Computed values

- Hf4N8Sc2Ta [I4/mmm, tetragonal]: r2SCAN rigidity modulus 175 GPa, Young's modulus 421 GPa
- Cu2Ga2GeS8Si [C2, monoclinic]: HSE06 theoretical VBM–CBM gap 2.97 eV
- Ba4Mo3O10 [I4/mmm, tetragonal]: r²SCAN+U volume 14.6 Å^3/atom
- CsPaSb2 [P-3m1, trigonal]: r²SCAN+rVV10 rigidity modulus 14 GPa, Young's modulus 36 GPa
- GePd3Si2 [P2_1/c, monoclinic]: r2SCAN volumetric mass density 8.14 g/cc, formation energy with respect to competing phases 30 meV per atom, E_coh 4.73 eV per atom, density of states at the Fermi energy 0.25 per eV per atom
- Sc2PdSb2 [R3m]: r²SCAN+rVV10 volume 23.0 Å^3/atom
- Zr2Sn [Pnma]: r2SCAN maximum local magnetic moment 0.44 μB, magnetic polarization J 0.14 T, spin polarization ratio at the Fermi energy (absolute value) 14 %, ferromagnetic stabilization energy relative to the lowest competing magnetic order 7 meV per magnetic atom
- AgLiRb2STe [P2/m, monoclinic]: HSE06+D3 theoretical VBM–CBM gap 2.51 eV
- N8Ti7 [P-3m1, trigonal]: r2SCAN formation energy from the elements -1.68 eV per atom
- HfN2Sc [P4/nmm, tetragonal]: r2SCAN rigidity modulus 185 GPa, Young's modulus 444 GPa
- Ba4NiO5 [Immm]: r2SCAN volumetric mass density 6.21 g/cc, formation energy with respect to competing phases 22 meV per atom, E_coh 5.16 eV per atom
- Sr3NiCu2 [Pnma], (010) surface, no spin: r2SCAN γ_surf 0.63 J/m²